{"compound": "cubic Co₃Mn₄Pt", "space_group": "Im3̄m", "method": "PBEsol+DMFT", "maximum dynamically screened moment of a d shell in the paramagnetic state [μ_B]": 3.512, "max. instantaneous d moment [μ_B]": 3.678}
{"compound": "TaNb2C2", "space_group": "Immm", "method": "r²SCAN+SOC", "formation energy from the elements [eV per atom]": -0.69}